First-principles data

According to r²SCAN+rVV10, the (010) surface of TiNiCu2 (P21/m) (7.5 Å film) has a theoretical band gap of 0.00 eV.

According to MS-PBEl, the (100) surface of Ta2Si (Pnma) (film thickness 16.8 Å) (remark: doubtful: it includes the strain energy of another functional's geometry) has a surface energy of 3.30 J/m².

At the DFT-PBEsol level, the (10-10) surface of AuCrTe2 (R-3m) (6.8 Å film) shows a net moment of 0.79 μB per atom.

At the DFT-PBEsol level, Mg8SbAs3N2 (Amm2) shows a volume of 17.4 Å³ per atom.